{"formula": "InGaZnO4 (amorphous, low density, 5.53 g/cm³)", "case": "Zn atom (bonded to 4 O at 1.89 to 2.04 Å), defect-free, quenched sample 6", "xc": "r²SCAN", "remark": "such values missed their lab check; a learned potential made the glass", "nuclear quadrupole coupling constant C_Q of ⁶⁷Zn [MHz]": -29.0, "EFG asymmetry parameter η": 0.52}